MACE-MPA-0 (machine-learned potential) predicts that a neutral W-on-Ge antisite in tetragonal WCoGe2Si2 (space group P4/mmm, #123) (pure-element reservoirs, 24-atom supercell) has a formation enthalpy of 0.44 eV.
PBEsol predicts that a neutral Te vacancy (5-fold site) in Y2PbTe4 (space group P-1) (35-atom cell) has a mean radial displacement of the defect's first coordination shell (positive outward) of -0.069 Å and a greatest distance moved by any host atom of 0.472 Å.
PET-OMat-S+D3(BJ) (machine-learned potential) predicts that Mo4S6TeSe (space group P1) has a cell volume per atom of 18.6 Å³ per atom.
HSE06 predicts that the (110) surface of L10 PtHg (12.6 Å thick) has a calculated band gap of 0.00 eV.
SCAN+rVV10 gives the (001) surface of monoclinic YRuO4 (space group P21/c, #14) (10.8 Å thick) a DOS within ~0.2 eV of E_F of 0.400 states/eV per atom.
r²SCAN predicts that a (100) thin film of Sc6CN2 (thickness: approx. 14 Å, indexing: ordered cell, substitution: Ga for outermost Sc) has a calculated band gap of 0.00 eV.
r²SCAN predicts that the (10-10) surface of Sr6AlSb2 (space group P-62m) (14.9 Å film) (remark: doubtful: it includes the strain energy of another functional's geometry) has a γ_surf of 0.39 J/m^2.
LDA gives a neutral interstitial H atom in tetragonal Y3Ni2Zn (space group P4/mmm, #123) (pure-element reservoirs, 24-atom supercell) (remark: doubtful: it includes the strain energy of another functional's geometry) a formation enthalpy of -0.81 eV.
SevenNet-l3i5 (machine-learned potential) predicts that the neutral Al self-interstitial in monoclinic Ag3Al5 (space group P2/m, #10) (32-atom simulation cell, Ag-rich chemical potentials) has a formation enthalpy of 1.67 eV.
r²SCAN gives a Hf-on-Cu substitution in chalcopyrite copper indium sulfide (space group I-42d, #122) (1/8 substitution) a cell parameter a of 5.609 Å, a unit cell dimension c of 11.25 Å, a mean distance between the dopant and its 4 nearest neighbours of 2.422 Å and a volume change per atom of 4.255 %.
PBEsol gives a neutral Mn-on-Si antisite in WMn2Si (space group P4/mmm) (32-atom cell) (remark: doubtful: the moment doesn't fit the electron count, so bands are partly filled on this k-mesh) a M_tot per cell of 1.674 μ_B and a highest spin magnetic moment among all atomic sites of 1.879 μ_B.
r²SCAN gives an Ag-on-Fe substitution in monoclinic LiFeMoO4Cl (space group P21/m, #11) (1/4 substitution) a M_tot per cell of 13 μ_B and a highest spin magnetic moment among all atomic sites of 3.742 μ_B.
N12 predicts that orthorhombic LiScTi2O6 (space group Pmc21, #26) (remark: doubtful) has a harmonic mean of the directional hole effective masses of 2.158 m_e.
r2SCAN+D3(BJ)-ATM predicts that a P-on-Sn substitution in antiperovskite Ba3SnO (1/7 substitution) has a calculated gap between the highest occupied and lowest unoccupied levels of 0.000 eV.
mBEEF gives the (001) surface of orthorhombic Ni2SnAs (space group Pmmn, #59) (6.5 Å thick) (remark: doubtful) a DOS within ~0.2 eV of E_F of 0.604 states/eV per atom.
r²SCAN gives a Cd-on-Ga substitution (site 1 of 3) in rhombohedral InGa3As3Sb (space group R3m, #160) (1/12 substitution) a DOS within ~0.4 eV of E_F of 0.081 states/eV per atom.